Calculated properties

Task: estimate the GGA-PBEsol result for the point defect Mg_Au^× (8-fold site) in Au4Mg4Sr3 [#71] (33-atom cell).
Answer: density of states within about 0.4 eV of the Fermi energy 0.518 states/eV per atom

Q: What does HSE06+D3 give for CaS2O6 [#146]?
A: The calculated energy band gap is 7.27 eV.

Task: estimate the GGA-PBEsol result for the point defect Ag_Cu (next to 2 Co, 6 Cu and 6 Ti) in Cu3CoTi4 [#99] (1 in 12).
Answer: density of states within about 0.4 eV of the Fermi energy 0.897 states/eV per atom

Task: estimate the r2SCAN meta-GGA result for the point defect Pt_Cu^× (site 1 of 6) in Cu3Pt2 [#6] (30-atom cell, Cu-rich).
Answer: ΔE_f 0.20 eV

Task: estimate the r2SCAN+rVV10 result for the point defect V_Ga^× (site 3 of 4) in Ga4In3AsSb6 [#8] (42-atom cell) (remark: doubtful: the moment doesn't fit the electron count, so bands are partly filled on this k-mesh).
Answer: total spin magnetic moment of the cell 1.208 Bohr magnetons and largest atomic spin magnetic moment 0.137 Bohr magnetons

Q: What does GGA-PBEsol give for the point defect Mn_Co in AgCo [#166] (1 in 16)?
A: The density of states within about 0.4 eV of the Fermi energy is 1.060 states/eV per atom, the near-E_F spin polarization is -72.41 %, the total spin magnetic moment of the cell is 28.85 Bohr magnetons and the largest atomic spin magnetic moment is 3.611 Bohr magnetons.

Q: What does GGA-PBEsol give for Ti5C4N [#166]?
A: The density of states within about 0.4 eV of the Fermi energy is 0.224 states/eV per atom.

Task: estimate the r2SCAN meta-GGA result for Sc4YMg [#123].
Answer: enthalpy of formation 0.02 eV atom⁻¹

Q: What does r2SCAN+SOC give for a (11-20) slab of Ti3HfC2As2 [#156] (6.4 Å film)?
A: The calculated energy band gap is 0.00 eV.

Task: estimate the SG4 result for the point defect B_i^× in InAg3La3 [#2] (28-atom cell).
Answer: density of states within about 0.4 eV of the Fermi energy 1.001 states/eV per atom

Task: estimate the GGA-PBEsol result for the (10-10) surface of NiAuSn6 [R-3] (3.7 Å film).
Answer: surface energy per unit area 0.57 J/m^2

Task: estimate the r2SCAN meta-GGA result for the point defect V_Pb^× in a sheet of Pb2CaBr6 (27-atom cell).
Answer: ionization potential (IP) 7.12 eV

Task: estimate the HSE06 hybrid DFT result for a two-dimensional (2D) nanosheet of ordered Hf0.6Ti0.4S2.
Answer: calculated widest gap in the density of states around E_F 1.409 eV and calculated HOMO-LUMO gap 1.409 eV

Q: What does DFT-LDA give for Ga5P2As2Sb [#5]?
A: The electron effective mass m* is 0.05 m0.

Task: estimate the r2SCAN meta-GGA result for a (11-20) slab of CoRu2 [#187] (7.9 Å film).
Answer: surface energy per unit area 2.87 J/m^2

Task: estimate the r2SCAN meta-GGA result for Zn2SnGeAsSb3 [P1].
Answer: average nearest-neighbor distance around Ge (CN = 4) 2.620 angstrom

Q: What does r2SCAN+D3(BJ)-ATM give for AlHf3N [#63]?
A: The density of states within about 0.4 eV of the Fermi energy is 0.461 states/eV per atom.

Q: What does DFT-LDA give for the (110) surface of MnAuCuAl [F-43m] (4.3 Å film)?
A: The net spin moment is 1.06 μ_B/atom.

Q: What does PBEsol+U give for UBa2Na2O2S4 [#2]?
A: The calculated widest gap in the density of states around E_F is 2.092 eV and the calculated HOMO-LUMO gap is 2.092 eV.

Task: estimate the PBEsol+DMFT result for HNiOCl [Cm].
Answer: largest paramagnetic-state d-shell local moment at long times 1.872 Bohr magnetons and instantaneous d-shell moment (maximum over sites) 1.906 Bohr magnetons

Task: estimate the r2SCAN meta-GGA result for Mo2TiGe6 [#21].
Answer: density of states within about 0.4 eV of the Fermi energy 0.378 states/eV per atom

Q: What does PET-OMAD-S (machine-learned potential) give for ZnInGa [C2/m]?
A: The bulk modulus is 55 GPa.

Task: estimate the SCAN result for the point defect Sb_Si in Hf5Si3 [#193] (1 in 12) (remark: doubtful: it includes the strain energy of another functional's geometry).
Answer: energy of substitution 0.84 eV

Task: estimate the MACE-MPA-0 (machine-learned potential) result for a (100) slab of NiInO3 [#62] (10.6 Å film).
Answer: surface energy per unit area 1.36 J/m^2